Simulation summary

With DFT (r2SCAN), we obtain for intermetallic TaRhIrAl in I-4m2 a bulk modulus of 257 GPa.
With DFT (r2SCAN), we obtain for intermetallic TiRhPtAu in I-4m2 a bulk modulus of 222 GPa.